Simulation summary

r²SCAN+rVV10 run on Cs3Sn4Cl12 (space group Im-3m) finished: reflectance at 450 nm = 21 %, reflectance at 550 nm = 13 %, reflectance at 633 nm = 10 %, reflectance at 650 nm = 9 %
r²SCAN run on Zr4AlSnC2 (space group P-6m2) finished: reflectance at 450 nm = 45 %, reflectance at 550 nm = 45 %, reflectance at 633 nm = 46 %, reflectance at 650 nm = 47 %
r²SCAN run on PtRh6W5 (space group Immm) finished: reflectance at 450 nm = 61 %, reflectance at 550 nm = 65 %, reflectance at 633 nm = 66 %, reflectance at 650 nm = 66 %
r²SCAN run on AuCa2Pt2 (space group C2/c) finished: reflectance at 450 nm = 45 %, reflectance at 550 nm = 48 %, reflectance at 633 nm = 48 %, reflectance at 650 nm = 48 %